Computed values

* MgZnSi2O6 (space group C2/c), (001)-oriented surface, 9.9 Å slab: r2SCAN VBM depth below vacuum 6.75 eV
* Pb3SSeTe (space group C2/m), (100)-oriented surface, 19.5 Å slab: HISS VBM depth below vacuum 4.86 eV
* BaGaGeH (space group P3m1), (11-20)-oriented surface, 6.5 Å slab: HSE06 VBM depth below vacuum 3.90 eV
* Li3BrI2 (space group Imm2), (100)-oriented surface, 10.9 Å slab: HSE12s VBM depth below vacuum 7.31 eV
* Sr2Zr3O8 (space group C2/m), (110)-oriented surface, 11.2 Å slab: HISS VBM depth below vacuum 7.17 eV
* BaGaTaO5 (space group C2/c), (110)-oriented surface, 10.7 Å slab: r2SCAN VBM depth below vacuum 5.55 eV
* NaC (space group Immm), (010)-oriented surface, 10.8 Å slab: HSE06 VBM depth below vacuum 6.03 eV
* ScSe2 (space group P-1), two-dimensional (2D) nanosheet, 2-layer slab: HISS+SOC VBM depth below vacuum 6.98 eV
* ZrTiGe2O8 (space group Cmm2), (010)-oriented surface, 9.8 Å slab: HISS VBM depth below vacuum 8.80 eV
* SrHN (space group Cmcm), (100)-oriented surface, 12.9 Å slab: LDA VBM depth below vacuum 2.52 eV
* TiP2O6F2 (space group P-3m1), two-dimensional (2D) nanosheet, 2-layer slab: LDA VBM depth below vacuum 8.02 eV
* Ag2SiSe3 (space group Cmc21), (100) surface, 18.0 Å film: r2SCAN VBM depth below vacuum 5.58 eV
* MgBi2Te4 (space group R-3m), sheet, 2 layers: GAM VBM depth below vacuum 4.83 eV
* ZnGeN2 (space group R3m), (11-20)-oriented surface, 8.0 Å slab: LDA VBM depth below vacuum 5.75 eV
* lacunar spinel V4GaSe8 (space group F-43m), (001)-oriented surface, 10.0 Å slab: r2SCAN (remark: doubtful: the cells may differ in a second way, such as a distortion that only some of them made, so their differences needn't come from the stated change) VBM depth below vacuum 5.58 eV
* Rb2HOBr (space group P21/m), (010)-oriented surface, 8.8 Å slab: r2SCAN VBM depth below vacuum 4.95 eV